- K$_7$La$_5$H$_2$O$_{10}$ [C2/m], gap: HSE06, wavelength: 589, thickness: 500: DFT (r2SCAN) theoretical E$_P$ at the smallest direct gap 0.16 eV
- Li$_2$TlCa$_4$InO$_8$ [I4mm], gap: HSE06, wavelength: 589, thickness: 500: r2SCAN+rVV10 theoretical E$_P$ at the smallest direct gap 0.22 eV
- Dy$_3$InSe$_6$ [Pnnm], gap: HSE06, wavelength: 589, thickness: 500: DFT (r2SCAN) (remark: 4f levels left out) theoretical E$_P$ at the smallest direct gap 0.00 eV
- RuOsSi4 [Cmce], gap: HSE06, wavelength: 589, thickness: 500: DFT (r2SCAN) theoretical E$_P$ at the smallest direct gap 0.00 eV
- Mg$_2$Ni$_2$Ta$_2$O$_9$ [P-3c1], gap: HSE06, wavelength: 589, thickness: 500: r2SCAN+U theoretical E$_P$ at the smallest direct gap 0.22 eV
- Sr6Ti4IrNbV12O48 [P-1], gap: G0W0, wavelength: 589, thickness: 500: DFT (r2SCAN) theoretical E$_P$ at the smallest direct gap 0.00 eV
- Y2ThSiON4 [I4/mcm], gap: HSE06, wavelength: 589, thickness: 500: DFT (r2SCAN) theoretical E$_P$ at the smallest direct gap 0.00 eV
- AuRhS$_2$ [R-3m], gap: HSE06, wavelength: 589, thickness: 500: r2SCAN+rVV10 theoretical E$_P$ at the smallest direct gap 1.45 eV
- Cs$_3$VMo$_2$(SO$_4$)$_6$ [P-3], gap: HSE06, wavelength: 589, thickness: 500: r2SCAN+U theoretical E$_P$ at the smallest direct gap 0.00 eV
- Na2Li2Sr2CaSi2N6 [Cm], gap: HSE06, wavelength: 589, thickness: 500: DFT (r2SCAN) theoretical E$_P$ at the smallest direct gap 0.44 eV
- KZnP [P6$_3$/mmc], gap: HSE06, wavelength: 589, thickness: 500: r2SCAN+rVV10 theoretical E$_P$ at the smallest direct gap 4.64 eV
- Ag$_5$CuV$_2$O$_8$ [P1], gap: HSE06, wavelength: 589, thickness: 500: DFT (r2SCAN) theoretical E$_P$ at the smallest direct gap 0.02 eV